Simulation summary

At the rev-vdW-DF2 level, BiSbSTeSe (Cm) shows a mean nearest-neighbour (NN) distance of tellurium for a coordination number of 3 of 3.072 Å and a mean nearest-neighbour (NN) distance of selenium for a coordination number of 3 of 2.952 Å.